DFT results

* vacuum-separated Hf$_{0.5}$Zr$_{0.5}$O$_2$ (101) slab containing 8 cation planes and constructed from the non-centrosymmetric orthorhombic structure (space group Pca2_1), polar axis along c, alternating Hf/Zr layers, 1 F⁻ added to the positive face and 1 F substituted for O on the negative face per 1×2 cell (74 Å²): LDA on r²SCAN+rVV10 geometries (remark: not checked against measurements; includes the effect of the field from its faces' net charge; the bare film is only metastable) reaction energy per pair of surface charges added to the bare film, consuming HF and releasing H$_2$O (negative = favorable) -4.634 eV
* aqueous cleavage of the Si-O bond of Si(NH2)(OH)2-OSiH3 (a cluster model of silicon oxynitride) by HO2⁻ (keeping its O-O bond), associative pathway, 3 additional explicit waters, etchant concentration 1 mol/L: ωB97M-V/C-PCM//B3LYP-D4 (remark: this method missed its lab check) ΔG of the reactant complex vs. separated reactants (25 °C) -9.4 kJ/mol, ΔG at 25 °C from the separated reactants to the first transition state (Si–O bond formation with hydrogen transfer) 37.6 kJ/mol, free energy of intermediate 1 (adduct) at 25 °C with respect to the separated reactants 4.2 kJ/mol, ΔG of TS2 vs. separated reactants (H transfer, 25 °C) 20.2 kJ/mol, second-intermediate free energy referenced to the free reactants (adduct, 25 °C) -0.6 kJ/mol, G$_{rel}$ of the 3rd TS (Si-O bond-forming step, T = 25 °C, zero at separated reactants) 31.0 kJ/mol
* In-Ga-Zn oxide (amorphous, 1:1:2 metal atomic ratio), O atom (neighbours Zn at 1.96 Å (which has 5 O), Zn at 1.99 Å (3 O), Zn at 2.00 Å (3 O), Zn at 2.00 Å (4 O); 2.54 Å from the defect) at an O vacancy holding one H (charge -1; as H on metal; the missing O was bonded to 2 Ga and 1 Zn; nearest metals Ga at 1.5 Å, Ga at 1.7 Å, Zn at 2.1 Å, Zn at 3.2 Å and Zn at 3.4 Å): HSE06 on r²SCAN geometries (remark: such values missed their lab check; a learned potential made the glass; metals trap two of the electrons, and in HSE06 such forms are almost never as stable as charge +1) electric quadrupole coupling constant C_Q of the O-17 nucleus -1.21 MHz, electric field gradient asymmetry parameter 0.45
* Zn2SnO4 (P4122) with Mo on 3.12% of the Zn sites (7.7×10²⁰ cm⁻³), periodic array of neutral dopants, site beside 6 O, at the undoped r2SCAN lattice, no spin-orbit coupling: DFT (r2SCAN) (remark: the same calculation in HSE06 missed its lab check) optical band gap widening of the undoped host with the same number of electrons in the rigid-band model 0.963 eV, optical mass m$_{opt}$ of the unperturbed host bands filled to the same electron concentration 0.399 m₀, unscreened plasma frequency ħω_p (rigid-band model of the undoped host, same electron density) 1.63 eV
* a 6-atom Pd cluster on α-cristobalite SiO2(101) with 2.4 OSiMe3 and 2.4 OH per nm², lowest form found, unreacted with the surface: rev-vdW-DF2 (remark: the same calculation in r2SCAN+rVV10 missed its lab check; may include a change of the surface itself; an atom lies within the surface) formation energy per atom with respect to bulk metal 1.76 eV, per-atom atomisation energy of the adsorbed cluster into gas-phase atoms, leaving the clean slab 2.27 eV
* cubic Y2O3 (Ia-3), Si on Y's site next to a vacancy of O, charge +1, C1 symmetry, local vibrational mode: the highest of 3: DFT (r2SCAN) KE(defect Si)/KE(mode) 0.29, fractional contribution to the mode's kinetic energy from the larger contributor of 2 oxygen atoms 1.73 Å from the defect's silicon 0.23, proportion of the vibrational mode's kinetic energy carried by an O neighbour 1.73 Å away from the Si of the defect (lesser share of 2 such neighbours) 0.21, kinetic energy distribution (KED) fraction for one oxygen atom in the vicinity of the defect 0.02, angle between ⟨110⟩ and the displacement of the defect Si atom 11 °
* vitreous ZrO$_2$, reaction Zr-O + HBr → Zr-Br + H-O of one molecule with one Zr-O bond, one site chosen for a low-lying TS, d(Zr–O) = 1.96 Å, ∠Zr–O–Zr = 146°, 6 O on the attacked Zr, 2 Zr on the leaving O: r²SCAN+rVV10 (remark: this method missed its lab check on reaction energies; a learned potential made the glass; other bonds change too; the search is unsure in glasses with a metal) ΔE$_{rxn}$ (vs. free molecule + empty glass, negative = favourable) 0.04 eV
* MoN (No. 62), Sn$_{Mo}$ center, chemical potentials bounded by the elemental phases or spontaneous vacancy formation, competing compounds not considered: DFT (r2SCAN) (remark: not checked against measurements; the perfect host can distort, which makes this less sure) Sn impurity formation energy in the Mo-rich limit, referenced to bulk Sn 4.15 eV, Sn impurity formation energy in the N-rich limit, referenced to bulk Sn 3.13 eV
* pristine Ta(110), band of the symmetric Ta-C stretch of CH bonded to two C and two Ta (the lower in wavenumber of 2 such; 2 modes per cell) at the reacting site after the step RuCp2 → Ru(C5H5)* + C5H5*, 1.2 nm² supercell: r²SCAN+rVV10 (remark: not checked against measurements; the product may have lower forms) integrated IR absorption intensity per cell, polarised along the surface normal 0.0 km/mol
* rocksalt PbS, Fe$_{i}$ center, chemical potentials referenced to the elemental phases: rev-vdW-DF2 with HSE06 band edges (remark: a lower state may be missing; not checked against measurements) formation energy (E$_F$ = E$_g$/2) 1.87 eV, most stable charge state with the Fermi level at midgap 2 e
* hydroxylated α-phase Al$_2$O$_3$ (1$\bar{1}$02) bearing 4.1/nm² terminal OH and 4.1/nm² bridging OH, ordered monolayer of the aminosilane C12H29NSi (O-H* + R-SiMe2(NMe2) → O-SiMe2R* + HNMe2, R = octyl), surface density 2.74 molecules per nm², 2 in each cell: rev-vdW-DF2 (remark: not checked against measurements) average reaction energy per adsorbate (uncoated surface and gas as reference, negative = favourable) -1.27 eV, ΔE$_{rxn}$ per unit area (vs uncoated surface + gas, negative if exothermic) -3.5 eV/nm²
* gas-phase dissociative electron attachment e⁻ + Hf(NMe2)3(NSi2H6) → Hf(NMe2)2(NSi2H6)⁻ + NMe2: PBE0-D3(BJ)//ωB97X-D3(BJ) (remark: not checked against measurements) minimum energy thermochemically required for the reaction at 0 K 3.44 eV
* crystalline InGaZnO$_4$ (R3m) containing 4.9×10²⁰ cm⁻³ of substitutional W on 4% of the In positions, separate Ga and Zn layers, neutral dopants (periodic supercell), pristine r2SCAN lattice, site symmetry 3m, spin-orbit coupling excluded: DFT (r2SCAN) (remark: not checked against measurements; dopant states pin the Fermi level, so the carrier count is an estimate) doping-induced valence band edge shift (aligned at the host cores) -0.001 eV, valence-band-edge spectral weight after doping 99 %, VBM weight on W 0.0 %, VBM spin splitting (minority − majority) 0.001 eV, energy shift of the bottom of the conduction band on doping, with the cores of the host atoms lined up -0.003 eV, spectral weight P$_{Km}$(k) of the conduction band edge state 90 %
* MgO (Fm-3m), Pt on Mg's site, net spin 1 μB at charge -1 and 0 μB at charge -2: DFT (r2SCAN) mass-weighted atomic displacement between the relaxed -1 and -2 charge states 12.39 amu^½ Å, largest atom displacement on changing charge state, -1/-2 0.83 Å
* bare diamond(100) with an (2×1) reconstruction of symmetric dimers, surface C atom (bonded to 3 C, and to O of the adsorbate; 0.1 Å above the adsorbate-free surface's top heavy atom; one of 2 alike) beside reacted acetic acid (split into C2H3O2 (on C) and H (on C)), coverage = 0.99/nm2: HSE06 ΔSCF on r²SCAN+rVV10 geometries (remark: other products may be lower) E$_B$(C 1s) (adsorbate-free surface E$_{vac}$ = 0, calibrated to one experimental line) 291.79 eV, C 1s core-level shift with respect to the substrate line 0.79 eV
* bare Al(111) surface, W atom (in C6O5W; bonded to 6 C, and to Al of the surface) of reacted W(CO)6 (split into C6O5W (on Al) and O (on Al)), coverage = 0.91/nm2: RPBE ΔSCF on r²SCAN+rVV10 geometries (remark: its lab check passed, but had no case like this; its calibration, in a metal, may not carry over; other products may be lower; less sure for a transition metal in a compound) E$_B$(W 4f7/2) (E$_F$ = 0, calibrated to one experimental line) 31.36 eV
* SiO$_2$ film on the Si(110) substrate, O atom (bonded to 2 Si at 1.62 to 1.68 Å with an angle of 140°; 2.7 Å from the defect's centre; 0.3 Å into the Si from the interface) at a Si vacancy (charge -2; 2.9 Å into the Si from the interface) in a stack: HSE06 ΔSCF (remark: atoms' shifts narrowly missed their lab check; one small model of the interface; includes this model's interface dipole) E$_B$ − ⟨E$_B$⟩ for O 1s (average taken inside the amorphous SiO$_2$ without the defect) -1.79 eV
* perovskite-type BaTiO$_3$/BaSnO$_3$ superlattice with (111) interfaces, (m, n) = (2, 2) cation planes, relaxed to stress σ = 0, SG R$\bar{3}$m, pc axes a ≤ b ≤ c, single domain, T = 0 K, const. strain: DFT (LDA) (remark: the same calculation in r2SCAN+rVV10 missed its lab check) avg. static dielectric constant κ 80.7, static permittivity ε$_⊥$ perpendicular to the layers 37.2, static dielectric constant ε$_0$ in the a direction 80.7, static relative permittivity along the b axis 80.7, static permittivity parallel to the c axis 80.7
* SiH$_2$Cl$_2$(a) → SiH$_2$Cl(a) + Cl(a) on Si-terminated TaSi$_2$(10$\bar{1}$2) predosed to a coverage of 6.5 I atoms/nm², 1.53 nm² surface supercell: harmonic transition-state theory on r²SCAN+rVV10//rev-vdW-DF2 (remark: the same calculation in rev-vdW-DF2 missed its lab check on clean surfaces' barriers; the surface itself rearranges; an adsorbed state may be short-lived; the layer rearranges into a higher form than its reference, and a lower one may exist; the search may have missed a lower arrangement of the layer) common logarithm of the rate constant of the back reaction in s⁻¹ per site, at 300 °C and unit coverages 5.4
* AlSb (No. 216), lattice Al atom given an initial recoil energy, PKA bonded to 4 Sb, 144-atom supercell, T = 0 K, recoil about 3° off [100] and 53° from the direction to a bonded neighbor, impact parameter 2.0 Å with the Sb atom 4.7 Å ahead: r²SCAN molecular dynamics (remark: not checked against measurements; run without spin, though a magnetic state lies lower) E$_{stored}$ (relaxed defects, E$_{PKA}$ = 14.3 eV) 4.79 eV
* clean gold (111) surface, ordered monolayer of C6H6O (R-OH → RO* + ½ H2, R = phenyl): BEEF-vdW on rev-vdW-DF2 geometries (remark: this kind of calculation missed its lab check; without the herringbone reconstruction) SAM packing density with the lowest energy per adsorbate (3.43 vs 3.92 vs 4.58) 4.58 molecules/nm²
* (Sc, F)-codoped Pbcn Hf$_{0.5}$Zr$_{0.5}$O$_2$ with 3.12% of the cations replaced by Sc and 1.56% of the anions by F, unstressed, disorder represented by a single Zr$_{16}$Hf$_{15}$ScO$_{63}$F quasirandom cell: r²SCAN+rVV10 effective number of nearest neighbors of O 2.9, average bond length of O 2.087 Å, effective number of nearest neighbors of F 2.9, average bond length of F 2.216 Å
* hydroxylated m-HfO$_2$(001) with 7.6 bridging OH/nm², band of the antisymmetric Mo-O stretch of O bonded to two Hf and Mo (mixed with the skeletal bend at Hf bonded to seven O; skeletal bend at Mo bonded to five O; the higher in wavenumber of 2 such; one mode per cell) at the reacting site after the step O-H* + O-MoO2Cl* → (O)2MoO2* + HCl (earlier: MoO2Cl2 binds at O-H and loses Cl as HCl), 1.1 nm² supercell: rev-vdW-DF2 (remark: such values missed their lab check in r2SCAN+rVV10; the product may have lower forms; less sure, as it couples to atoms that were held) vibrational frequency in the harmonic approximation 631 1/cm
* wz-CdS (P6_3mc) with I substituting on 6.25% of the S sites, 1.2×10²¹ cm⁻³, neutral dopant repeated periodically, cell clamped at the dopant-free r2SCAN+rVV10 lattice, SO coupling ignored: LAK on r²SCAN geometries (remark: not checked against measurements) number of conduction electrons per impurity atom 1
* bare Ge(100), with buckled dimers (p(2×2)), O atom (bonded to H and C) of intact adsorbed EtCOOH, coverage 0.78 per nm²: HSE06 ΔSCF on r²SCAN+rVV10 geometries (remark: not checked against measurements; less sure, as electrons probably drifted into a level that the hole pulls down) core-level O 1s binding-energy shift (relative to O bonded to H and C in gaseous EtCOOH) -1.24 eV
* a-Si$_3$N$_4$ slab carrying 4.3 F and 4.3 NH per nm² of surface, etch step (*N)2(*NH)SiF + HF(g) + H2O(g) → (*N)(*NH)SiF2 + *NH + H2O(g) (HF breaking the Si-N back bond (to *N), with H2O as the proton's relay), Si center, neighbors before reaction F (1.59 Å), N (1.69 Å), N (1.80 Å) and N (1.84 Å), scission of the 1.80 Å bond, 1.16 nm² cell: transition-state theory on rev-vdW-DF2//r²SCAN+rVV10 (remark: r2SCAN+rVV10 missed its lab check on barriers; a lower path may exist; its edge-sharing tetrahedra may be unusually reactive; one patch of a glass that a learned potential made; one site of one small amorphous model; the surface is metastable, as it has a lower form) log base 10 of the per-second reaction rate constant of the adsorbed species at 25 °C -7.8, log base 10 of the per-second reaction rate constant of the adsorbed species at 250 °C 0.4, log base 10 of the per-second reaction rate constant of the adsorbed species at 600 °C 4.8
* β-Ga$_2$O$_3$, S$_{O}$ center, charge state +4, at the O site coordinated by 3 Ga at 1.84–1.94 Å: DFT (r2SCAN) (remark: metastable, as the same atoms form a lower defect) QTAIM charge of a single O atom 2.0 Å away from the defect centre -1.28 e, QTAIM charge of a single O atom 2.1 Å away from the defect centre -1.25 e, QTAIM charge of a single Ga atom 2.2 Å away from the defect centre 1.89 e, QTAIM charge of a single Ga atom 2.3 Å away from the defect centre 1.82 e, QTAIM charge of a single O atom 2.7 Å away from the defect centre -1.28 e, QTAIM charge of a single O atom 2.8 Å away from the defect centre -1.30 e
* TiC (No. 225), vacancy-assisted Sc migration, replacing titanium, with a titanium-site vacancy as its partner: DFT (r2SCAN) (remark: not checked against measurements) impurity–vacancy binding energy (positive if attractive) 0.45 eV
* (0001)-oriented wurtzite Al$_{0.86}$Sc$_{0.14}$N between short-circuited niobium-terminated NbN(111) electrodes, film thickness 8 cation planes, less abundant cation ordered in zigzag chains, rock-salt-structured NbN strained in-plane to match the film, atomically sharp interfaces, single-domain state: PBEsol with a finer k-mesh on r²SCAN+rVV10 geometries (remark: the same calculation in HSE06 missed its lab check) Φ$_n$ (P pointing away from the interface) 0.91 eV, n-type Schottky barrier with polarisation pointing towards the interface 1.81 eV, hole barrier height for polarization directed away from the interface 2.54 eV, hole SBH at the interface on the head side of the polarization vector 1.64 eV
* amorphous In-Zn-O with In:Zn = 1:2, O atom (bonded to 2 In and 2 Zn at 1.98 to 2.15 Å), undefected host, quenched structure no. 6: r²SCAN with semicore states (remark: such values missed their lab check; a learned potential made the glass; the sign means little, as η is near 1) electric quadrupole coupling constant C_Q of the O-17 nucleus 1.81 MHz
* amorphous InGaZnO4 with 6.9 OH per nm², band of the symmetric Mo-O stretch of O bonded to Mo (one mode per cell) at the reacting site after the step O-H* + MoO2Cl2 → O-MoO2Cl* + HCl, 1.2 nm² cell: DFT (PBEsol) (remark: not checked against measurements; one small patch, and a learned potential made the glass; the product may have lower forms) integrated IR absorption intensity per cell, polarised along the surface normal 29 km/mol
* I:CdS in the wurtzite (P6₃mc) structure at [I] = 5.5×10²⁰ cm⁻³, i.e. 2.78% of the S sites, neutral dopant repeated periodically, cell clamped at the dopant-free r2SCAN+rVV10 lattice, SO coupling ignored: LAK on r²SCAN geometries (remark: the same calculation in HSE06 missed its lab check) Fermi energy referenced to the VBM 2.895 eV, blue shift of the absorption edge 1.032 eV, m*$_{opt}$ (electrons) 0.384 m₀, unscreened plasma energy ħω_p 1.41 eV